clean TiN(100) surface, reaction [C4H9S]* + Mo(C6H6)2 → [C4H9S]Mo(C6H6)* + C6H6 at a full inhibitor layer of butanethiol (bound by BuSH → C4H9S* + ½ H2; 5.6 per nm²), less one molecule per cell,, 1.78 nm² cell
functional: rev-vdW-DF2//r2SCAN+rVV10
remark: not checked against measurements; from a constrained structure, not a true saddle; the reference layer relaxed to a lower form
E_TS − E_IS, with the adsorbed state as initial state (IS): 3.75 eV

amorphous Si₃N₄ with 4.3×10¹⁴ cm⁻² NH₂ and 4.3×10¹⁴ cm⁻² NH, reaction [CHO2]* + Ru(tmm)(CO)3 → [CHO2]Ru(tmm)(CO)2* + CO (Ru(tmm)(CO)3 = tricarbonyl(trimethylenemethane)ruthenium) at a full inhibitor layer of HCOOH (bound by HCOOH + NH2* → CHO2* + NH3; 4.3 per nm²), less one molecule per cell,, 1.16 nm² cell
functional: rev-vdW-DF2//r2SCAN+rVV10
remark: not checked against measurements; its edge-sharing tetrahedra may be unusually reactive; one patch of a glass that a learned potential made; the slab has a lower form
E_TS relative to the separated reactants: 1.08 eV
E_TS − E_IS, with the adsorbed state as initial state (IS): 1.61 eV
ΔE_rxn (separated reactants → adsorbed products): 0.59 eV
overall reaction energy, separated reactants to separated products: 0.79 eV

a-InGaZnO₄, Zn atom (bonded to 4 O; 3.93 Å from the defect) at an O vacancy holding two H (charge 0; as two H on metals; the missing O was bonded to 1 In and 2 Ga; nearest metals Ga at 2.0 Å, Ga at 2.0 Å, In at 2.4 Å, Zn at 2.9 Å and Zn at 3.0 Å)
functional: DFT (r2SCAN)
remark: such values missed their lab check; a learned potential made the glass
electric quadrupole interaction constant C_Q(⁶⁷Zn): 27.8 MHz
EFG asymmetry parameter η: 0.67

bare (110) face of tungsten, bis(ethylcyclopentadienyl)ruthenium adsorbed on a full inhibitor layer of butanethiol (bound by BuSH → C4H9* + S* + ½ H2; 2.7 per nm²), 1.48 nm² cell
functional: rev-vdW-DF2//r2SCAN+rVV10
remark: not checked against measurements
molecular E_ads, negative for exothermic adsorption: -0.82 eV